Within r²SCAN+rVV10, a single Na adatom on Ta(110) (remark: this method missed its lab check on barriers) is found to have a hopping diffusion barrier in the easiest direction of 0.025 eV.
an isolated W adatom on a pseudomorphic Rh monolayer on Cu(111) was studied in RPBE (remark: not checked against measurements; the added element's arrangement is assumed), where its hopping diffusion barrier in the easiest direction equals 0.287 eV and its barrier for exchange with a surface atom equals 0.893 eV.
a single manganese atom on the (111) face of gold was studied in RPBE (remark: the same calculation in r2SCAN+rVV10 missed its lab check on barriers), where its hopping diffusion barrier in the easiest direction equals 0.052 eV and its barrier for exchange with a surface atom equals 0.302 eV.